Calculated properties

Formula; Case; Functional; Remark; Result
a single Re adatom on W(100); -; transition-state theory on RPBE with r2SCAN+rVV10's prefactor; "the same calculation in r2SCAN+rVV10 missed its lab check on barriers; the prefactor is assumed, and may be tenfold off"; "kex per path, adatom ↔ surface atom (T = 25 °C) 3.5e-22 s⁻¹; kex per path, adatom ↔ surface atom (T = 100 °C) 2.3e-15 s⁻¹; kex per path, adatom ↔ surface atom (T = 250 °C) 1.4e-07 s⁻¹; kex per path, adatom ↔ surface atom (T = 400 °C) 0.0028 s⁻¹"
amorphous In-Ga-O with In:Ga = 1:5; Ga atom (bonded to 5 O at 1.87 to 1.99 Å), pristine, quenched model 4; LAK on r2SCAN geometries; "such values missed their lab check; a learned potential made the glass"; ⁷¹Ga quadrupolar coupling constant C_Q 9.6 MHz
amorphous In-Ga-Zn-O (In:Ga:Zn = 1:3:6); "Zn atom (neighbours O at 1.90, 1.91, 1.92 and 2.33 Å; nearest metal Zn at 2.76 Å; 2.14 Å from the defect) at an O vacancy (charge +2; the missing O was bonded to 1 Ga and 3 Zn; nearest metals Zn at 2.0 Å, Zn at 2.1 Å, Zn at 2.1 Å, Ga at 2.5 Å and Zn at 3.2 Å)"; LAK on r2SCAN geometries; "such values missed their lab check; a learned potential made the glass"; "⁶⁷Zn quadrupole coupling constant (C_Q) 37.6 MHz; quadrupolar asymmetry parameter ηQ 0.21"
amorphous Ga-Zn-O with Ga:Zn = 1:2; "Zn atom (with a share of the trapped electrons; neighbours O at 1.94, 1.99 and 2.11 Å; nearest metal Ga at 2.40 Å; 1.74 Å from the defect) at an O vacancy with one H 3.8 Å away (charge -1; as H on metal; the missing O was bonded to 2 Ga and 1 Zn; the metals nearest to the vacant site are Zn at 1.7 Å, Ga at 1.8 Å, Zn at 2.1 Å, Zn at 2.4 Å and Zn at 2.8 Å)"; LAK on r2SCAN geometries; "such values missed their lab check; a learned potential made the glass; metals trap two of the electrons, and in HSE06 such forms are almost never as stable as charge +1"; "⁶⁷Zn quadrupole coupling constant (C_Q) 18.9 MHz; quadrupolar asymmetry parameter ηQ 0.83"